DFT results

amorphous-phase InGaZnO$_{4}$, In atom (bonded to 6 O; 3.78 Å from the defect) at interstitial H (charge -1; as H on metal; nearest metals Ga at 1.6 Å, Ga at 2.1 Å, Zn at 3.3 Å, In at 3.3 Å and Ga at 3.3 Å); HSE06 on r2SCAN geometries (remark: such values missed their lab check, which had only other elements; a learned potential made the glass; usually not the lowest form at this charge); C_Q(¹¹⁵In): 313 MHz